| compound | system | method | remark | thermochemical threshold energy at 0 K [eV] |
|---|---|---|---|---|
| the gas-phase ion-pair formation e⁻ + SnHCl3 → SnCl3⁺ + H⁻ + e⁻ | - | r2SCAN-D4//ωB97X-D3(BJ) | not checked against measurements | 10.88 |
| gas-phase dissociative electron attachment e⁻ + SeH(NHMe) → SeH⁻ + NHMe | - | ωB97M-V//ωB97X-D3(BJ) | not checked against measurements | 0.08 |
| gas-phase dissociative ionization e⁻ + SiH2(py) → SiH2⁺ + pyridine + 2 e⁻ | py: pyridine | B2GP-PLYP-D3(BJ)//ωB97X-D3(BJ) | not checked against measurements | 10.22 |
| the gas-phase dissociative electron attachment e⁻ + ZrCpMe2 → ZrMe2 + Cp⁻ | - | ωB97M-V//ωB97X-D3(BJ) | not checked against measurements; a ground state's spin is unsure | 2.84 |
| gas-phase dissociative electron attachment e⁻ + ZnEt(CF3) → Zn(CF3) + C2H5⁻ | - | ωB97M-V//ωB97X-D3(BJ) | not checked against measurements | 3.16 |
| CCl2⁻ formation by electron attachment to gas-phase CCl2Br with loss of a neutral bromine atom | - | B2GP-PLYP-D3(BJ)//ωB97X-D3(BJ) | not checked against measurements | 0.64 |
| the gas-phase dissociative electron attachment e⁻ + Pd(O2CH) → Pd⁻ + O2CH | - | B2GP-PLYP-D3(BJ)//ωB97X-D3(BJ) | not checked against measurements | 2.58 |
| gas-phase dissociative ionization e⁻ + GaH(OEt) → Ga(OEt)⁺ + H + 2 e⁻ | - | r2SCAN-D4//ωB97X-D3(BJ) | not checked against measurements | 9.99 |
| gas-phase ion-pair formation e⁻ + Se(NH2)(OiPr) → Se(OiPr)⁺ + NH2⁻ + e⁻ | - | CCSD(T)//ωB97X-D3(BJ) | not checked against measurements | 10.26 |
| dissociative electron attachment to gas-phase CH2FCHF2 giving CH2FCHF⁻ (a weakly bound complex of fragments) + F | parent molecule: 1,1,2-trifluoroethane | B2GP-PLYP-D3(BJ)//ωB97X-D3(BJ) | not checked against measurements | 2.83 |
| gas-phase dissociative electron attachment e⁻ + ZrCl3(NHMe) → ZrCl2(NHMe)⁻ + Cl | - | CCSD(T)//ωB97X-D3(BJ) | not checked against measurements | 4.01 |
| ReO2(NH2) + O⁺ + 2e⁻ channel in the electron ionization of gas-phase ReO3(NH2) | - | ωB97M-V//ωB97X-D3(BJ) | not checked against measurements | 19.37 |
| the gas-phase dissociative electron attachment e⁻ + Ga(CH2SiMe3)Cl2 → Ga(CH2SiMe3)Cl + Cl⁻ | - | ωB97M-V//ωB97X-D3(BJ) | not checked against measurements | 0.79 |
| gas-phase ion-pair formation e⁻ + HfMeF3 → HfMeF2⁺ + F⁻ + e⁻ | - | PBE0-D3(BJ)//ωB97X-D3(BJ) | not checked against measurements | 11.02 |
| gas-phase dissociative electron attachment e⁻ + 1-C4H8 → allyl + CH3⁻ | parent molecule: 1-butene, allyl: allyl radical | ωB97M-V//ωB97X-D3(BJ) | not checked against measurements | 3.13 |
| dissociative attachment process e + PtS2 → S⁻ + PtS in the gas phase | - | ωB97M-V//ωB97X-D3(BJ) | not checked against measurements; spin-contaminated | 1.12 |
| gas-phase ion-pair formation e⁻ + Ti(MeCp)I3 → TiI3⁻ + MeCp⁺ + e⁻ | - | PBE0-D3(BJ)//ωB97X-D3(BJ) | not checked against measurements; the double hybrid and the other functionals disagree; a ground state's spin is unsure | 8.65 |
| reaction GeCl3(OCH2CF3)(g) + e⁻ → GeCl3⁺(g) + OCH2CF3(g) + 2e⁻ | - | B2GP-PLYP-D3(BJ)//ωB97X-D3(BJ) | not checked against measurements | 12.19 |
| dissociative attachment process e + AlHI → H⁻ + AlI in the gas phase | - | B2GP-PLYP-D3(BJ)//ωB97X-D3(BJ) | not checked against measurements | 1.01 |
| gas-phase dissociative ionization e⁻ + [InH3]2 → InH3⁺ (as loosely held pieces) + InH3 + 2 e⁻ | - | CCSD(T)//ωB97X-D3(BJ) | not checked against measurements | 10.57 |
| the gas-phase dissociative electron attachment e⁻ + VO(OiPr)3 → VO(OiPr)2⁻ + OiPr | - | ωB97M-V//ωB97X-D3(BJ) | not checked against measurements | 2.19 |
| gas-phase dissociative ionization e⁻ + AlHPh → AlPh + H⁺ + 2 e⁻ | - | CCSD(T)//ωB97X-D3(BJ) | not checked against measurements | 15.55 |
| gas-phase dissociative electron attachment e⁻ + SeMeBr → SeMe + Br⁻ | - | r2SCAN-D4//ωB97X-D3(BJ) | not checked against measurements | -1.10 |
| capture of a free electron by vapor-phase As(CF3)2 with dissociation to As(CF3)⁻ + CF3 | - | B2GP-PLYP-D3(BJ)//ωB97X-D3(BJ) | not checked against measurements | 0.68 |